{"formula": "interstitial hydrogen near the interface between amorphous HfO2 and the underlying amorphous InGaZn4O7", "case": "within amorphous InGaZn4O7, 0.5 Å off interface 2, attached to 1 O in charge state q = +1, to 2 Zn in charge state q = -1, electron chemical potential at the VBM of a-InGaZn4O7, H2 molecules as reference", "xc": "HISS", "remark": "one site in one model; not checked against measurements", "E_f (q = +1) [eV]": -4.05}
{"formula": "Ir(cyclo[CCH2CH2CHCHCH2CH2CH])(acac) adsorbed on Ir(111)", "case": "acac: acetylacetonate", "xc": "r2SCAN+rVV10//rev-vdW-DF2", "remark": "the same calculation in rev-vdW-DF2 missed its lab check", "formation energy referenced to solid Ir and gas-phase CH4, H2O and H2 [eV]": 12.26}
{"formula": "SiBrCl2* on Si-terminated TiSi2(021) (C49 phase, cell with a < c < b)", "xc": "RPBE//rev-vdW-DF2", "remark": "the same calculation in rev-vdW-DF2 missed its lab check; some starts fell apart, so it may be short-lived", "formation energy with HCl(g), SiH4(g), HBr(g) and H2(g) as reference species [eV]": -2.11}
{"formula": "one H atom captured by and sitting in an O vacancy of amorphous InGaZnO4", "case": "mean over sites, Fermi level at the conduction band minimum, against ½O2 and ½H2", "xc": "r²SCAN", "remark": "a learned potential made the glass; not checked against measurements; some of its traps are shallow in r2SCAN, and may ionise in a larger cell", "E_f (q = -1) [eV]": 5.07}
{"formula": "C2(ads) on O-precovered Mo(110) with an O areal density of 10.7 × 10^14 cm⁻²", "case": "1.12 nm² surface supercell", "xc": "RPBE//rev-vdW-DF2", "remark": "the same calculation in rev-vdW-DF2 missed its lab check on clean surfaces; the layer rearranges into a higher form than its reference, and a lower one may exist; the layer has a lower arrangement that the search missed", "energy of formation from CH4(g) and H2(g) [eV]": 4.41, "change in E_ads with respect to the pristine surface (positive = less strongly bound) [eV]": 2.21}
{"formula": "Rh(cyclo[CCHCHCHCH])(CH2CHCHCH2) adsorbed on Rh(211)", "xc": "r2SCAN+rVV10//rev-vdW-DF2", "remark": "the same calculation in rev-vdW-DF2 missed its lab check; the slab's lower magnetic state isn't used", "energy of formation from Rh(s), CH4(g) and H2(g) [eV]": 7.35}
{"formula": "interstitial C defect in the near-interface region of a SiO2/4H-SiC(1-100) stack", "case": "1.1 Å into the amorphous SiO2 from interface 1, bonded to 1 C + 1 O at charge +2, bonded to 1 O + 2 Si at charge -2, Fermi level at the VBM of 4H-SiC, against graphite", "xc": "r²SCAN", "remark": "one site in one model; includes a wider rearrangement of the stack; not checked against measurements", "E_f (q = -1) [eV]": 5.87}
{"formula": "one N atom replacing one O atom in amorphous Ga-Zn oxide (Ga:Zn atomic ratio 1:2)", "case": "on O site, pre-defect bond distances to Ga/Zn/Zn = 1.82/1.92/1.99 Å, E_C − E_F = 0, w.r.t. ½N2 and ½O2", "xc": "HSE06", "remark": "a learned potential made the glass; not checked against measurements, and a related check on crystals missed; a single hole may be bound too weakly; one site in one model", "E_f (q = 0) [eV]": 4.45}
{"formula": "one Cl atom replacing one O atom in amorphous In-Ga oxide (In:Ga atomic ratio 2:1)", "case": "at an O site with original bond lengths of 1.86 and 1.94 Å (Ga–O) and 2.26 Å (In–O), E_F at the CBM, relative to ½Cl2 and ½O2", "xc": "HSE06", "remark": "a learned potential made the glass; not checked against measurements; one site in one model; includes a lasting rearrangement of the glass", "E_f (q = -1) [eV]": 3.87}
{"formula": "MoHCp adsorbed on Si-terminated hexagonal MoSi2(10-11)", "xc": "rev-vdW-DF2", "remark": "this method missed its lab check", "energy of formation from Mo(s), CH4(g) and H2(g) [eV]": 3.81}
{"formula": "substitutional fluorine impurity (F_O) in amorphous In-Ga-Zn-O of composition In:Ga:Zn = 2:1:1", "case": "on O site, pre-defect bond distances to Ga/In/In = 1.87/2.05/2.14 Å, E_C − E_F = 0, w.r.t. ½F2 and ½O2", "xc": "DD-PBE0", "remark": "a learned potential made the glass; not checked against measurements; one site in one model", "E_f (q = +1) [eV]": -0.10}
{"formula": "Ta(CH3C(CH2)(CH3)N)(N(CH3)2)3 adsorbed on Si-terminated TaSi2(10-12)", "xc": "r2SCAN+rVV10//rev-vdW-DF2", "remark": "the same calculation in rev-vdW-DF2 missed its lab check", "formation energy referenced to solid Ta and gas-phase CH4, NH3 and H2 [eV]": 6.29}
{"formula": "Me-amd adsorbed on Al/Ni-terminated NiAl(110) precovered with 4.3 CN per nm²", "case": "0.94 nm² cell, Me-amd: N,N'-dimethylacetamidinate", "xc": "RPBE//rev-vdW-DF2", "remark": "the same calculation in rev-vdW-DF2 missed its lab check on clean surfaces; the layer rearranges into a higher form than its reference, and a lower one may exist; the search may have missed a lower arrangement of the layer", "formation energy referenced to gas-phase CH4, NH3 and H2 [eV]": 4.80, "change in E_ads with respect to the pristine surface (positive = less strongly bound) [eV]": -0.26}
{"formula": "Si(CH3)(OC(CH3)(CHC(CH3)(O))) on Ru(0001)", "xc": "rev-vdW-DF2", "remark": "this method missed its lab check", "formation energy with CH4(g), SiH4(g), H2O(g) and H2(g) as reference species [eV]": 2.03}
{"formula": "SiH2OCH(CH2N(CH3)2)(CH3) fragment on the NiSi2(111) surface terminated by Si", "xc": "rev-vdW-DF2", "remark": "this method missed its lab check", "E_f vs. CH4(g), NH3(g), H2O(g), SiH4(g) and H2(g) [eV]": 2.33}
{"formula": "Al(N(CH3)2)2 adsorbed on Al/Co-terminated CoAl(110)", "xc": "optB88-vdW//rev-vdW-DF2", "remark": "the same calculation in rev-vdW-DF2 missed its lab check", "formation energy referenced to solid Al and gas-phase CH4, NH3 and H2 [eV]": 0.85}
{"formula": "SiH3SiH2/NiSi(111) adsorption system (Ni/Si-terminated, precovered with 2.6 Si atoms nm⁻²)", "case": "1.16 nm² surface supercell", "xc": "RPBE//rev-vdW-DF2", "remark": "the same calculation in rev-vdW-DF2 missed its lab check on clean surfaces", "energy of formation from SiH4(g) and H2(g) [eV]": -0.17, "change in E_ads with respect to the pristine surface (positive = less strongly bound) [eV]": 0.21}
{"formula": "F interstitial in amorphous In-Zn-O (In:Zn = 1:5)", "case": "site where it relaxes to a fluoride ion in charge state -1, F coordinated to two Zn atoms at 1.98 and 1.98 Å, E_F at the CBM, relative to ½F2", "xc": "DD-PBE0", "remark": "a learned potential made the glass; not checked against measurements; one site in one model", "E_f (q = -1) [eV]": -3.45}
{"formula": "SiH2F* on Si-terminated NbSi2(10-12)", "xc": "RPBE//rev-vdW-DF2", "remark": "the same calculation in rev-vdW-DF2 missed its lab check", "formation energy referenced to gas-phase HF, SiH4 and H2 [eV]": -1.35}
{"formula": "CH3CHCHC adsorbed on the ScSi (010) face terminated by scandium and silicon (c axis shortest, b axis longest)", "xc": "optB88-vdW//rev-vdW-DF2", "remark": "the same calculation in rev-vdW-DF2 missed its lab check; the program warned about an electronic state", "energy of formation from CH4(g) and H2(g) [eV]": 3.66}
{"formula": "F interstitial in amorphous Ga-Zn-O (Ga:Zn = 2:1)", "case": "fluoride site at q = -1, bond lengths F–Ga 1.96 Å and F–Zn 1.99 Å, E_F at the CBM, referenced to ½F2", "xc": "HSE06 (relaxed in HSE06)", "remark": "a learned potential made the glass; not checked against measurements; one site in one model", "E_f (q = -1) [eV]": -3.37}
{"formula": "an O vacancy near the interface of amorphous HfO2 on amorphous InGa3Zn2O8", "case": "1.7 Å into the amorphous InGa3Zn2O8 from interface 2, at a site bonded to 2 Ga + 1 In + 1 Zn, Fermi level at the VBM of amorphous InGa3Zn2O8, against O2 molecules", "xc": "HSE06", "remark": "one site in one model; not converged with the cell's size; not checked against measurements", "E_f (q = +1) [eV]": 1.39}
{"formula": "CH3CH(CH3)NCHCNC(CH3)CH3 adsorbed on Ni(111)", "xc": "optB88-vdW//rev-vdW-DF2", "remark": "the same calculation in rev-vdW-DF2 missed its lab check", "formation energy referenced to gas-phase CH4, NH3 and H2 [eV]": 6.21}
{"formula": "Ti(N(CH3)2)2(NH)Cl2 adsorbed on N/Ti-terminated TiN(100)", "xc": "r2SCAN+rVV10//rev-vdW-DF2", "remark": "the same calculation in rev-vdW-DF2 missed its lab check", "formation energy relative to Ti(s), CH4(g), NH3(g), HCl(g) and H2(g) [eV]": -4.17}
{"formula": "molecular O2 at an interstitial site in a-In-Zn-O (In:Zn atomic ratio 1:2)", "case": "at a site beside a void where it rests at charge 0 as a triplet O2 molecule, with O bonded to In at 2.38 Å, and O bonded to In at 2.57 Å, Fermi level at the conduction band minimum, against O2 gas", "xc": "r²SCAN", "remark": "a learned potential made the glass; not checked against measurements, and a related check on crystals missed; without dispersion; one site in one model", "E_f (q = 0) [eV]": 0.94, "E_f (q = -1) [eV]": 0.30}
{"formula": "atomic Ru adsorbed on Al-terminated RuAl(100) precovered with 7.4 Al per nm²", "case": "1.07 nm² surface supercell", "xc": "RPBE//rev-vdW-DF2", "remark": "the same calculation in rev-vdW-DF2 missed its lab check on clean surfaces", "ΔE_f (reference: Ru(s)) [eV]": -0.05, "change in E_ads with respect to the pristine surface (positive = less strongly bound) [eV]": -1.16}
{"formula": "interstitial O in amorphous In-Zn oxide (In:Zn = 1:3)", "case": "at a site where it rests at charge 0 as a peroxide ion, with O bonded to Zn at 2.06 Å, Zn at 2.06 Å, In at 2.40 Å, and O bonded to Zn at 1.96 Å, Zn at 2.16 Å, Zn at 2.24 Å, Fermi level at the conduction band minimum, against ½O2", "xc": "r²SCAN", "remark": "a learned potential made the glass; not checked against measurements, and a related check on crystals missed; one site in one model", "E_f (q = 0) [eV]": 0.61}
{"formula": "Ru(cyclo[CCHCHCHCH]) adsorbed on Ru/Si-terminated CsCl-type RuSi(110)", "xc": "optB88-vdW//rev-vdW-DF2", "remark": "the same calculation in rev-vdW-DF2 missed its lab check", "energy of formation from Ru(s), CH4(g) and H2(g) [eV]": 6.29}
{"formula": "cyclo-CH(SiI)CHCHCHCH adsorbed on the Co/Si-terminated CoSi(100) surface", "xc": "optB88-vdW//rev-vdW-DF2", "remark": "the same calculation in rev-vdW-DF2 missed its lab check", "formation energy with HI(g), SiH4(g), CH4(g) and H2(g) as reference species [eV]": 2.79}
{"formula": "CH3CH adsorbed on Co/Si-terminated CoSi2(110)", "xc": "RPBE//rev-vdW-DF2", "remark": "the same calculation in rev-vdW-DF2 missed its lab check", "energy of formation from CH4(g) and H2(g) [eV]": 1.65}
{"formula": "CH3CHCH(ads) on Si-terminated WSi2(112), tetragonal phase", "xc": "optB88-vdW//rev-vdW-DF2", "remark": "the same calculation in rev-vdW-DF2 missed its lab check", "energy of formation from CH4(g) and H2(g) [eV]": 2.02}
{"formula": "interstitial N2 molecule in amorphous In-Ga-Zn oxide (In:Ga:Zn = 1:3:2)", "case": "site beside a cavity, molecular N2 when q = 0, no metal–N bond at either end, n-type limit with E_F at the CBM, vs. N2 gas", "xc": "HSE06 (relaxed in HSE06)", "remark": "a learned potential made the glass; not checked against measurements; without dispersion; one site in one model", "E_f (q = 0) [eV]": 0.91}